{"formula": "ordered Ga0.5Al0.5P", "sg": "P3m1, trigonal", "xc": "DFT (PBEsol)", "lowest ω_opt(Γ) (< 0 if imaginary) [cm⁻¹]": 88.34}
{"formula": "MgZnO2", "sg": "P-3m1", "case": "+1.2% uniaxial strain along [11-20]", "xc": "rigid-ion Morse (force field)", "lowest ω_opt(Γ) (< 0 if imaginary) [cm⁻¹]": 88.36}
{"formula": "Bi1 Te1", "sg": "Fm-3m, cubic", "case": "biaxially strained by +0.5% in the (110) plane", "xc": "GFN1-xTB (tight binding)", "lowest ω_opt(Γ) (< 0 if imaginary) [cm⁻¹]": 156.4}
{"formula": "Ca1 Li2 O4 Si1", "sg": "P3121, trigonal", "xc": "rigid-ion Morse (force field)", "lowest ω_opt(Γ) (< 0 if imaginary) [cm⁻¹]": 55.81}
{"formula": "Nb1 O8 Sm2 V1", "sg": "I-4, tetragonal", "xc": "SevenNet-0 (machine-learned potential)", "lowest ω_opt(Γ) (< 0 if imaginary) [cm⁻¹]": 95.76}
{"formula": "O2 Ti1", "sg": "P42/nmc, tetragonal", "case": "at the lattice parameters of HfO2", "xc": "DFT (PBEsol)", "lowest ω_opt(Γ) (< 0 if imaginary) [cm⁻¹]": -124.0}
{"formula": "θ-TaN", "sg": "P-6m2, hexagonal", "case": "uniaxially strained by +2.4% along [0001]", "xc": "r2SCAN meta-GGA", "lowest ω_opt(Γ) (< 0 if imaginary) [cm⁻¹]": 506.1}
{"formula": "Fe4Ni3", "sg": "Immm", "xc": "SevenNet-l3i5 (machine-learned potential)", "lowest ω_opt(Γ) (< 0 if imaginary) [cm⁻¹]": 76.00}
{"formula": "Co2 Mo1", "sg": "Fd-3m, cubic", "xc": "PET-OMat-S (machine-learned potential)", "lowest ω_opt(Γ) (< 0 if imaginary) [cm⁻¹]": -45.75}
{"formula": "Ga1 Nb1 O6 Pb2", "sg": "Amm2, orthorhombic", "xc": "MACE-MPA-0 (machine-learned potential)", "lowest ω_opt(Γ) (< 0 if imaginary) [cm⁻¹]": 44.92}
{"formula": "CuCo2", "sg": "P-3m1", "xc": "DFT (PBEsol)", "lowest ω_opt(Γ) (< 0 if imaginary) [cm⁻¹]": 105.8}
{"formula": "wurtzite GaN", "sg": "P63mc, hexagonal", "case": "at the lattice parameters of AlN", "xc": "DFT (PBE)", "lowest ω_opt(Γ) (< 0 if imaginary) [cm⁻¹]": 129.0, "average high-frequency dielectric constant": 5.439, "zero-frequency electronic refractive index (directional average)": 2.332, "linear birefringence (e-ray index minus o-ray index)": 0.019, "experiment": "unstrained GaN (P63mc): electronic permittivity 5.35; unstrained GaN (wurtzite, P63mc): refractive index 2.4 (at 555 nm, 300 K)"}
{"formula": "Mo2 Nb1", "sg": "P-3m1, trigonal", "case": "(0001) biaxial strain, ε_∥ = +3.6%, ε_⊥ = 0", "xc": "r2SCAN meta-GGA", "lowest ω_opt(Γ) (< 0 if imaginary) [cm⁻¹]": 177.9}
{"formula": "As1 Be2 K2 P1", "sg": "P-6m2, hexagonal", "xc": "PET-OMAD-S (machine-learned potential)", "lowest ω_opt(Γ) (< 0 if imaginary) [cm⁻¹]": 74.86}
{"formula": "Ag1 Cl2 Li1", "sg": "R-3m, rhombohedral", "xc": "DFT (PBEsol)", "lowest ω_opt(Γ) (< 0 if imaginary) [cm⁻¹]": 82.06}
{"formula": "As1 Au1 Cu2 Se4", "sg": "P-42m, tetragonal", "xc": "PET-MAD-S 1.6 (machine-learned potential)", "lowest ω_opt(Γ) (< 0 if imaginary) [cm⁻¹]": 24.52}
{"formula": "L12 Ag3Au", "xc": "DFT (PBE)", "lowest ω_opt(Γ) (< 0 if imaginary) [cm⁻¹]": 92.77}
{"formula": "Au1 Cu1 Hg1 I4", "sg": "P222, orthorhombic", "xc": "DFT (PBEsol)", "lowest ω_opt(Γ) (< 0 if imaginary) [cm⁻¹]": 10.41}
{"formula": "BN", "sg": "P-6m2", "case": "+3% biaxial strain in the (0001) plane", "xc": "r²SCAN+rVV10", "lowest ω_opt(Γ) (< 0 if imaginary) [cm⁻¹]": 56.72}
{"formula": "P1 Ta1", "sg": "I41md, tetragonal", "xc": "DFT (PBEsol)", "lowest ω_opt(Γ) (< 0 if imaginary) [cm⁻¹]": 144.4}
{"formula": "B2 RuAl", "sg": "Pm-3m", "case": "-3% biaxial strain in the (001) plane", "xc": "DFT (PBE)", "lowest ω_opt(Γ) (< 0 if imaginary) [cm⁻¹]": 323.7}
{"formula": "MoSTe", "sg": "R3m", "case": "-3% biaxial strain in the (0001) plane", "xc": "DFT-LDA", "lowest ω_opt(Γ) (< 0 if imaginary) [cm⁻¹]": 163.8}
{"formula": "Ru3 Sb4", "sg": "C2/m, monoclinic", "xc": "PET-OMAD-S (machine-learned potential)", "lowest ω_opt(Γ) (< 0 if imaginary) [cm⁻¹]": 79.29}
{"formula": "Bi1 K1 Te2", "sg": "R-3m, rhombohedral", "xc": "MACE-MPA-0 (machine-learned potential)", "lowest ω_opt(Γ) (< 0 if imaginary) [cm⁻¹]": 63.71}
{"formula": "Al3 As1 In1 Sb3", "sg": "R3m, rhombohedral", "xc": "SevenNet-l3i5 (machine-learned potential)", "lowest ω_opt(Γ) (< 0 if imaginary) [cm⁻¹]": 29.74}
{"formula": "3C-SiC", "sg": "F-43m, cubic", "case": "biaxially strained by -2% in the (001) plane", "xc": "DFT (PBE)", "lowest ω_opt(Γ) (< 0 if imaginary) [cm⁻¹]": 795.5}
{"formula": "Ag2 Ca1 Cl2 H2", "sg": "P4/mmm, tetragonal", "xc": "PET-MAD-S 1.6+D3(BJ) (machine-learned potential)", "lowest ω_opt(Γ) (< 0 if imaginary) [cm⁻¹]": -676.3}
{"formula": "Pb1 Se1", "case": "sheet", "xc": "DFT (PBE)", "lowest ω_opt(Γ) (< 0 if imaginary) [cm⁻¹]": 32.59}
{"formula": "WC-type MoP", "case": "biaxially strained by -1.5% in the (0001) plane", "xc": "DFT-LDA", "lowest ω_opt(Γ) (< 0 if imaginary) [cm⁻¹]": 428.3}
{"formula": "Cu1 O1 S1 Sr1", "sg": "Pmmm, orthorhombic", "xc": "DFT (PBEsol)", "lowest ω_opt(Γ) (< 0 if imaginary) [cm⁻¹]": -96.35}
{"formula": "wurtzite InAs", "sg": "P63mc, hexagonal", "case": "biaxially strained by -2% in the (0001) plane", "xc": "PET-OMat-S+D3(BJ) (machine-learned potential)", "lowest ω_opt(Γ) (< 0 if imaginary) [cm⁻¹]": 34.81}
{"formula": "Hg1 La3 N1", "sg": "Pm-3m, cubic", "case": "external pressure of 1 GPa", "xc": "DFT (PBE)", "lowest ω_opt(Γ) (< 0 if imaginary) [cm⁻¹]": 54.64}